Calculated properties

## AlSb, F$_{\mathrm{Sb}}$
DD-RSH-CAM results
d$_{NN}$(F–Al) at q = +2: 1.91 Å
Δr(F) from the lattice site, q = +2: 1.12 Å
d$_{NN}$(F–Al) at q = 0: 1.89 Å
Δr(F) from the lattice site, q = 0: 1.37 Å
d$_{NN}$(F–Al) at q = -2: 1.79 Å
Δr(F) from the lattice site, q = -2: 1.33 Å

## gas-phase reaction AuCl(N2) → AuCl + N2
PBE0-D3(BJ) results
Au-N internuclear distance to the outgoing ligand in the undissociated reactant: 1.949 Å
total Wiberg-Mayer bond order to the leaving ligand: 0.46
relaxed stretching force constant of the bond being broken: 213 N/m
sum of Bader atomic charges over the leaving ligand in the reactant: -0.02 e
electronic bond dissociation energy without fragment relaxation: 121 kJ/mol

## step with initial state cyclo[C(CH(CH$_3$)$_2$)CH(O)CHC(CH$_2$)CHCH]* and final state cyclo[C(C(CH$_3$)$_2$)CH(O)CHC(CH$_2$)CHCH]* + H* on Ru (0001)
r2SCAN+rVV10//rev-vdW-DF2 results
remark: the same calculation in rev-vdW-DF2 missed its lab check
forward activation barrier from the adsorbed reactant: 0.79 eV

## [Pd(C$_6$H$_5$N$_3$)(H$_2$O)$_3$]²⁺ in aqueous solution, square planar, singlet, ligand bound by 1 ring N, protonated at ring N; ligand, in any protonation state: benzotriazole
B3LYP-D4/C-PCM with no outer waters results
Pd–N_ring bond distance: 1.978 Å
shortest Pd–OH2 bond length: 2.051 Å
longest Pd–OH2 bond length: 2.070 Å

## InN model cluster In(OH)$_2$(H$_2$O)-NHIn(OH)$_2$(H$_2$O) at the first transition state of its indium–nitrogen bond cleavage by HF in aqueous medium, 3 further explicit waters, etchant at 1 mol/L, a path on which the metal first binds the new group; at this point: In-F forms
ωB97M-V/SMD//B3LYP-D4 results
Wiberg bond index of the In–N bond to the leaving group: 0.50
central In atomic charge (IAO): 1.61 e
q$_{IAO}$(leaving N): -1.01 e
Wiberg bond order (WBO) of the forming indium–fluorine bond: 0.10

## free-standing hexagonal BN monolayer with one B atom replaced by Zn
r2SCAN+rVV10 results
remark: depends on the cell's size; a lower bound, as the guest's own compounds aren't counted; not checked against measurements
E$_{form}$ (neutral, B-rich, hcp Zn reservoir): 6.83 eV
E$_{form}$ (neutral, N-rich, hcp Zn reservoir): 4.14 eV

## S→Ir substitution (S in place of Ir) at the Σ3 (111)[1-10] symmetric tilt GB in CsCl-structure IrAl, solute concentration at the boundary of 1 atom/0.62 nm²
RPBE results
remark: not checked against measurements; the fracture surfaces are metastable
Rice-Wang strengthening energy per solute atom (positive = strengthening, negative = embrittling), solute in its most stable site on either fracture surface: -3.36 eV

## amorphous InGaZnO4 of low density (4.75 g/cm³), O atom (bonded to 1 In, 1 Ga and 1 Zn; 3.68 Å from the defect) at interstitial H (charge -1; as H on metal; nearest metals Zn at 1.7 Å, In at 2.2 Å, In at 2.2 Å, Ga at 2.9 Å and In at 3.3 Å)
r²SCAN results
remark: such values missed their lab check; a learned potential made the glass; usually not the lowest form at this charge; includes a lasting rearrangement of the glass
electric quadrupole coupling constant C_Q of the O-17 nucleus: 5.70 MHz
EFG tensor asymmetry: 0.49

## interstitial hydrogen near the interface between amorphous Al$_2$O$_3$ and the underlying amorphous SiO$_2$, host a-SiO$_2$, depth from interface 2: 0.3 Å, bonded neighbors: 1 O at q = +1, 1 Al at q = -1, Fermi level: VBM of a-Al$_2$O$_3$, reservoir: H$_2$ molecules
HSE06 results
remark: one site in one model; a lower state of another sort isn't counted; the H stays a proton, with its electrons on the stack's own atoms; not checked against measurements
defect formation energy E$_f$ for q = 0: 2.32 eV

## TiO$_2$:Al,Ta (rutile, 1 Al_Ti + 1 Ta_Ti in 8 f.u.), fully strained (110) epilayer on SnO$_2$, lowest-energy configuration sampled, SG Cm, axes as in ideal rutile, a ≤ b
r2SCAN+rVV10 results
remark: this method missed its lab check; functionals give different space groups; for one orientation of the dopants; the cell is polar, so this may be a frozen ferroelectric's response; r2SCAN+rVV10 missed a lab check of how strain shifts anatase's soft mode; undoped rutile TiO2 comes out much too soft
polar soft-mode frequency ω$_{SM}$ along a: 60 1/cm
soft phonon frequency for polarization along b: 60 1/cm
ω$_{soft}$ (E ∥ c): 89 1/cm
soft-mode fraction of the ionic dielectric constant along a: 0.16
fraction of the b-axis ionic permittivity due to the soft mode: 0.16
fractional soft-mode contribution to ε$_{ion}$ along c: 0.16

## PdCd (space group P4/mmm), averaged over orientations, single crystal with fully diffuse surfaces
r2SCAN + a Boltzmann size-effect model results
remark: not checked against measurements; its bulk resistivity comes from a calculation that missed its lab check
295 K resistivity of a 5 nm-thick film: 14.7 μΩ·cm
295 K resistivity of a 10 nm-thick film: 9.58 μΩ·cm
295 K resistivity of a 20 nm-thick film: 6.71 μΩ·cm
295 K resistivity of a 50 nm-thick film: 4.81 μΩ·cm

## H-covered Si(001)-2×1, neutral Sn atom on Si's site, 2.36 nm² cell
HSE06-D3(BJ)//r2SCAN+rVV10 results
remark: r2SCAN+rVV10 missed its lab check
segregation energy from the ninth atomic layer to the sixth atomic layer (negative if favourable): 0.00 eV

## gas-phase DI process e⁻ + ZnF(OH) → 2e⁻ + ZnF⁺ + OH
r2SCAN-D4//ωB97X-D3(BJ) results
remark: not checked against measurements
E$_{th}$ (thermochemical, 0 K): 13.67 eV

## amorphous oxide with a metal composition of In:Ga:Zn = 2:1:1, Ga atom (bonded to 4 O at 1.82 to 1.90 Å), undefected host, quenched structure no. 4
HSE06 on r2SCAN geometries results
remark: such values missed their lab check; a learned potential made the glass
⁷¹Ga NMR quadrupolar coupling parameter C_Q: 21.8 MHz

## bare (111)-oriented rhodium surface, Co atom (in C6H5CoO; bonded to 6 C, and to 2 Rh of the surface) of the adsorbed product of the step CoCp(CO)2 → Co(C5H5)(CO)* + CO*, surface concentration Γ = 1.01 nm⁻²
r2SCAN+rVV10 results
remark: the product may have lower forms
shortest Co–C bond length: 1.82 Å
maximum bond distance r$_{max}$(Co–C): 2.08 Å
minimum Co–Rh bond distance to the substrate: 2.40 Å
Co-Rh bond length to surface (max): 2.59 Å
Δz above the uppermost heavy atom of the adsorbate-free surface: 2.0 Å

## W (110), bare, HfCl4 adsorbed on a full inhibitor layer of pentanenitrile (bound by BuCN → C5H8N* + ½ H2; 2.7 per nm²), simulation cell cross-section 1.48 nm²
r2SCAN+rVV10 results
remark: not checked against measurements; it binds more strongly between the inhibitors
molecular adsorption energy, E(surface + molecule) − E(surface) − E(molecule): -0.53 eV

## gaseous GeCl2(PH3), name: dichloro(phosphine)germanium
binary-encounter-Bethe (BEB) theory on Hartree-Fock orbitals with an ωB97M-V threshold results
remark: not checked against measurements
total electron-impact ionization cross section at 10 eV: 0.163 Å²
total electron-impact ionization cross section at 12 eV: 0.741 Å²
total electron-impact ionization cross section at 15 eV: 2.76 Å²
total electron-impact ionization cross section at 20 eV: 6.37 Å²
total electron-impact ionization cross section at 30 eV: 11.0 Å²
total electron-impact ionization cross section at 50 eV: 14.2 Å²

## substitutional fluorine impurity (F_O) in amorphous In-Ga-Zn-O of composition In:Ga:Zn = 1:4:1, O position with first-shell Ga at 1.81, 1.93, 1.94 Å in the undefected host, E$_F$ at the CB minimum, (1/2)F$_2$ and (1/2)O$_2$ as energy references
HSE06 results
remark: a learned potential made the glass; not checked against measurements; one site in one model
E^f (q = +1): -0.24 eV

## monoclinic HfO2(001) on amorphous SiO2, O atom (bonded to 3 Hf at 2.04 to 2.13 Å; 2.6 Å from the defect's centre; 4.5 Å into the monoclinic HfO2 from the interface) at interstitial H (charge -1; 4.5 Å into the monoclinic HfO2 from the interface) in a stack
PBEsol ΔSCF on HSE06 geometries results
remark: atoms' shifts narrowly missed their lab check; one small model of the interface
O 1s BE shift vs. the mean BE inside defect-free m-HfO$_2$: -0.40 eV
initial-state contribution to the O 1s core-level shift relative to the average line inside defect-free monoclinic HfO$_2$: -0.41 eV
final-state (screening) contribution to the O 1s binding-energy shift with respect to the mean peak position inside the monoclinic HfO$_2$ without the defect: 0.01 eV

## 4-atom Mo nucleus on a Ti(0001) substrate, without surface reaction
PBEsol results
remark: the same calculation in r2SCAN+rVV10 missed its lab check; includes a change of the slab's own moment; rests on an intact structure that is metastable against reacting with the surface; the program warned about an electronic state; the slab's magnetism may be an artefact
energy of the heaped or upright form less the flat-lying form: 1.38 eV

## dimerized Si(100) (2×1) with a monolayer of Cl, one on each dimer atom, surface Cl atom (bonded to C of the adsorbate; 0.7 Å below the adsorbate-free surface's top heavy atom) beside reacted 3-hexyne (turned into C6H10Cl (with Cl from the slab, on Si)), surface concentration Γ = 0.85 nm⁻²
r2SCAN on r2SCAN+rVV10 geometries results
remark: other products may be lower
net Bader charge of the chlorine atom in the ground state: -0.31 e
Bader charge on core-ionised Cl, counting the hole's positive charge: 0.15 e

## SiOCH model surface of methylated a-SiO$_2$ (2.8 Si-CH$_3$/nm², 1.4 OH/nm²), reaction O-H* + HfCp2Cl2 → O-Hf(C5H5)2Cl* + HCl (HfCp2Cl2 = dichlorobis(cyclopentadienyl)hafnium), 1.45 nm² surface unit cell, gas-phase pressure of 10 Pa
transition-state theory on optB88-vdW//r2SCAN+rVV10 results
remark: r2SCAN+rVV10 missed its lab check on sticking probabilities; one patch of a glass that a learned potential made; the slab may have a lower form
Arrhenius activation energy at 250 °C, relative to the adsorbed state: 0.59 eV
log10(k/s⁻¹) from the adsorbed state at 250 °C: 6.1
log k$_b$ (base 10, backward reaction, s⁻¹) at 250 °C: 7.7
log10 of the reactive sticking coefficient at 250 °C: -2.9

## layer of Si adatoms on the (100) surface of CoSi with mixed Co-Si termination, cell cross-section 1.17 nm^2
r2SCAN+rVV10//rev-vdW-DF2 results
remark: not checked against measurements; the slab's lower magnetic state isn't used
adsorbate formation energy averaged over the layer, 0.9 nm⁻², with chemical potentials set by SiH$_4$(g) and H$_2$(g): -0.26 eV
adsorbate formation energy averaged over the layer, 2.6 nm⁻², with chemical potentials set by SiH$_4$(g) and H$_2$(g): -0.39 eV
adsorbate formation energy averaged over the layer, 12.8 nm⁻², with chemical potentials set by SiH$_4$(g) and H$_2$(g): -0.38 eV
adsorbate formation energy averaged over the layer, 13.7 nm⁻², with chemical potentials set by SiH$_4$(g) and H$_2$(g): -0.35 eV
adsorbate formation energy averaged over the layer, 15.4 nm⁻², with chemical potentials set by SiH$_4$(g) and H$_2$(g): -0.28 eV

## otherwise H-covered Si(001)-2×1, reaction SbH3(g) → SbH2* + H* (dissociative adsorption; SbH2 goes to the Ge atom and H to the Si atom) at the two atoms of one dimer (bare Si and bare Ge), 2.36 nm² cell
transition-state theory on ωB97M-V//r2SCAN+rVV10 results
remark: r2SCAN+rVV10 missed its lab check on barriers
log10 of the gas-surface reaction rate in s⁻¹ per free site at a reactant gas pressure of 1 Torr and 400 °C: 4.2
log10 of the gas-surface reaction rate in s⁻¹ per free site at a reactant gas pressure of 1 Torr and 600 °C: 3.7
log10 of the gas-surface reaction rate in s⁻¹ per free site at a reactant gas pressure of 1 Torr and 800 °C: 3.4
log10 of the gas-surface reaction rate in s⁻¹ per free site at a reactant gas pressure of 1 Torr and 1000 °C: 3.2
base-10 logarithm of the rate constant (s⁻¹) at 400 °C, with the adsorbed state as the initial state: 8.4
base-10 logarithm of the rate constant (s⁻¹) at 600 °C, with the adsorbed state as the initial state: 9.2

## amorphous ternary oxide containing indium and gallium in a mole ratio of 2 to 1, O atom (bonded to 3 In and 1 Ga; 3.43 Å from the defect) at interstitial H (charge +1; as a hydroxyl; nearest metals In at 2.6 Å, In at 2.6 Å, In at 2.9 Å, In at 3.2 Å and Ga at 3.4 Å)
r²SCAN results
remark: such values missed their lab check; a learned potential made the glass
electric quadrupole coupling constant C_Q of the O-17 nucleus: -2.38 MHz
EFG tensor asymmetry: 0.05

## monolayer GaS on a polar monolayer of α-In2Se3, 2×2 on √3×√3 cells, rotated by 30°, the polar layer strained to fit, the polar layer's dipole away from GaS, which lies on its sixfold side
rev-vdW-DF2 results
remark: not checked against measurements
GaS VB edge position relative to E$_{vac}$ below the polar layer: -5.303 eV

## the second transition state in the aqueous cleavage of the Si-O bond of Si(OH)3-OSiH3 (a cluster model of SiO2) by HO2⁻ (keeping its O-O bond), 3 further explicit waters, etchant at 1 mol/L, associative path; at this point: Si-O breaks
ωB97M-V/SMD//B3LYP-D4 results
Wiberg bond index of the Si–O bond to the leaving group: 0.22
central Si atomic charge (IAO): 1.88 e
q$_{IAO}$(leaving O): -1.05 e

## gaseous SnF(NH2)2, name: diamidofluorotin
PBE0-D3(BJ)//ωB97X-D3(BJ) results
remark: not checked against measurements
vertical ionization energy: 8.36 eV
AIE: 7.60 eV
vertical EA: 1.76 eV
adiabatic EA: 2.43 eV
anion VDE: 3.05 eV

## a 5-layer stack of WSe2 in AbA CaC AcA CaC AcA stacking, sites lettered from the bottom, anions in capitals
rev-vdW-DF2 results
remark: not checked against measurements
⟨φ⟩_2 − ⟨φ⟩_1 (layer averages of the electrostatic potential at the atoms, numbered from the lowest layer): 61.1 mV
⟨φ⟩_3 − ⟨φ⟩_2 (layer averages of the electrostatic potential at the atoms, numbered from the lowest layer): 0.6 mV
⟨φ⟩_4 − ⟨φ⟩_3 (layer averages of the electrostatic potential at the atoms, numbered from the lowest layer): 0.0 mV
⟨φ⟩_5 − ⟨φ⟩_4 (layer averages of the electrostatic potential at the atoms, numbered from the lowest layer): -9.7 mV

## amorphous oxide with a metal composition of In:Ga:Zn = 5:1:3, Zn atom (neighbours O at 1.93, 1.97, 2.01 and 2.02 Å; nearest metal In at 3.05 Å; 2.17 Å from the defect) at interstitial H (charge +1; as a hydroxyl; nearest metals Zn at 2.2 Å, Ga at 2.5 Å, In at 2.7 Å, In at 2.7 Å and In at 2.7 Å)
HSE06 on r2SCAN geometries results
remark: such values missed their lab check; a learned potential made the glass; the structure isn't a minimum in HSE06
⁶⁷Zn quadrupolar coupling constant C_Q: -19.1 MHz
EFG tensor asymmetry: 0.38

## the reaction cyclo[C(CCH2)CHCHCHCH]* → cyclo[C(C)CHCHCHCH]* + CH2* on Ni-terminated δ-Ni2Si(100) (axes b < a < c)
rev-vdW-DF2 results
breaking C–C bond length in the transition state: 2.07 Å
TS imaginary mode frequency with a frozen slab (absolute value): 308 1/cm
Bader charge on the adsorbate in the transition state (net): -1.33 e
ZPE correction to E$_a$,fwd: -0.05 eV

## Re adatom on free-standing 1H-TaS$_2$ monolayer with a Ta monovacancy
r2SCAN+rVV10 on rev-vdW-DF2 geometries results
remark: not checked against measurements; the top is a crossing of two electronic states; leaving the opening costs more; noisy, as this method makes the sheet falsely magnetic
energy barrier for passing through the monolayer from its lowest-energy site: 6.02 eV